Calculated properties

HSE run on SrSnTeO6 (space group P312, no. 149) finished: net magnetization = 0.00 μB/atom
r²SCAN+rVV10 run on GaAsCl (space group P-3m1) finished: volume per atom = 26.0 A^3/atom
Boltzmann equation in PET-MAD (on a structure that the potential relaxed and DFT didn't) run on NaBa2CuO4 (space group P4/mmm, no. 123), temperature: 300 finished: Λ_50 at room temperature (phonon BTE, MLIP) = 15.9 nm
r²SCAN run on NiAs-type cobalt monoantimonide finished: e-ph-limited resistivity at room temperature, minimised over current direction = 8.51 uOhm cm
r²SCAN run on Sr3Co(CN)3 (space group P63/m) finished: theoretical minimum direct band gap = 1.64 eV
r²SCAN run on Heusler Ir2MnGa finished: volumetric mass density = 15.25 g/cc, decomposition energy (negative if stable) = -15 meV/atom, atomization energy per atom = 5.58 eV/atom, density of states at the Fermi level = 0.43 per eV per atom
phonons at Γ and the response to a field (r²SCAN) run on alpha-sodium metathioantimonite, temperature: 300, bands: hse06, carriers: holes, doping: 19 finished: zero-frequency dielectric constant ε(0) given to AMSET = 24.1, effective polar phonon energy = 29 meV
r²SCAN+rVV10 run on Ca2InS2Br3 (space group C2/m) finished: net magnetization = 0.00 μB/atom